Calculated properties

When AlRhZrO$_5$ (space group P2$_1$/c) is calculated with r2SCAN, the energy of formation is -2.65 eV per atom.

When Lu3CuO5 (space group R-3) is calculated with r2SCAN, the energy of formation is -3.19 eV per atom.

When TlGeSe$_3$ (space group P-1) is calculated with r2SCAN, the energy of formation is -0.33 eV per atom.

We ran r2SCAN+rVV10 on α-SnS and found that its energy of formation is -0.52 eV per atom. As measured, SnS (Pnma) has a formation enthalpy of -24 kcal/mol (298 K).